When WMo (001) (space group No. 129) (top layer a half-occupied layer of Mo, then WMo) is calculated with DFT-r2SCAN, the outer atoms move out from slab middle (Mo) is -0.27 Å.

When Hf2Pd (001) (space group No. 139) (top layer a half-occupied layer of Pd, then Hf) is calculated with DFT-r2SCAN, the outer atoms move out from slab middle (Pd) is -0.30 Å.

We ran DFT-r2SCAN on ε-AuSn2 (001) (top layer Sn, then Au) and found that its outer atoms move out from slab middle (Sn) is -0.13 Å.

When the (101) surface of BiCuOSe (space group P4/nmm) (ending in Bi over CuO) is calculated with DFT-r2SCAN, the outer atoms move out from slab middle (Bi) is -0.19 Å.

We ran DFT-r2SCAN on ZrMoGe (210) (space group No. 62) (top layer Ge, then Zr) and found that its outer atoms move out from slab middle (Ge) is 0.08 Å.

When the (010) facet of yttrium carbodiimide (Y2(CN2)3) (space group No. 12) (top layer Y2(CN2)3, then Y2(CN2)3) is calculated with DFT-r2SCAN, the outer atoms move out from slab middle (Y) is -0.18 Å.

We ran DFT-r2SCAN on the (20-1) surface of Ca3Cu4Al2 (space group C2/m) (ending in half a plane of Ca over Ca and Cu) and found that its outer atoms move out from slab middle (Ca) is -0.24 Å.

We ran DFT-r2SCAN on the (100) surface of Zr3Se (space group P42/n) (ending in Zr over Se) and found that its outer atoms move out from slab middle (Zr) is -0.16 Å.

We ran r2SCAN+rVV10 on InAlCl4 (001) (space group No. 62) (top layer Cl, then Cl and 2 Cl) and found that its outer atoms move out from slab middle (Cl) is -0.08 Å.

When the (010) facet of lithium dihydrogen phosphite (LiH2PO3) (space group No. 33) (top layer H, then H (out of Li2H2), PO, O, O, H, Li2H (out of Li2H2) and O) is calculated with DFT-r2SCAN, the outer atoms move out from slab middle (H) is 0.10 Å.

We ran DFT-r2SCAN on NaGe3P3 (010) (space group No. 26) (top layer NaP, then Ge) and found that its outer atoms move out from slab middle (Na) is -0.35 Å and its outer atoms move out from slab middle (P) is 0.14 Å.

When the (010) surface of BaCuO2 (space group Cmcm) (ending in Ba over 2 O) is calculated with DFT-r2SCAN, the outer atoms move out from slab middle (Ba) is -0.16 Å.

When La3HfBi5 (11-20) (space group No. 193) (top layer La, then Bi, 2 La, 2 Bi and Hf2Bi4) is calculated with r2SCAN+rVV10, the outer atoms move out from slab middle (La) is -0.41 Å.

We ran DFT-r2SCAN on the (111) surface of CeIr2 (space group Fd-3m) (ending in half a plane of Ir over Ce) and found that its outer atoms move out from slab middle (Ir) is -0.12 Å.

When the (10-11) facet of SRO (SrRuO3) (space group No. 167) (top layer a half-occupied layer of SrO, then O) is calculated with DFT-r2SCAN, the outer atoms move out from slab middle (Sr) is -0.02 Å and the outer atoms move out from slab middle (O) is -0.17 Å.

We ran DFT-r2SCAN on the (001) surface of ScHfSb (space group P4/nmm) (ending in Sc over Sb) and found that its outer atoms move out from slab middle (Sc) is -0.24 Å.

We ran DFT-r2SCAN on L-Mg2NF (101) (top layer F, then Mg) and found that its outer atoms move out from slab middle (F) is 0.06 Å.

We ran r2SCAN+U on FeCrO3 (0001) (space group No. 148) (top layer Fe, then 3 O) and found that its outer atoms move out from slab middle (Fe) is -0.51 Å.

When Ti3GaC (010) (space group No. 63) (top layer a half-occupied layer of Ga, then 2 Ti) is calculated with DFT-r2SCAN, the outer atoms move out from slab middle (Ga) is -0.14 Å.

When IrAl3 (10-11) (space group No. 194) (top layer Al, then 2 Al) is calculated with DFT-r2SCAN, the outer atoms move out from slab middle (Al) is -0.14 Å.

We ran DFT-r2SCAN on Ca4IrGa (110) (space group No. 15) (top layer CaGa, then Ca) and found that its outer atoms move out from slab middle (Ca) is -0.06 Å and its outer atoms move out from slab middle (Ga) is -0.35 Å.

When Y4Zr3O12 (112) (space group No. 2) (top layer O, then O and 4 O) is calculated with DFT-r2SCAN, the outer atoms move out from slab middle (O) is -0.35 Å.

We ran DFT-r2SCAN on LaSc(PO4)2 (01-12) (space group No. 164) (top layer 2 O, then O) and found that its outer atoms move out from slab middle (O) is 0.07 Å.

We ran DFT-r2SCAN on the (10-10) facet of lanthanum fluorocarbonate (La(CO3)F) (space group No. 189) (top layer O, then C) and found that its outer atoms move out from slab middle (O) is -0.08 Å.